Computed values

formula & symmetry & functional & total magnetic moment per atom [Bohr magnetons per atom] \\
\hline
Rh$_2$ZrGa & Fm$\bar{3}$m, #225 & r²SCAN & 0.00 \\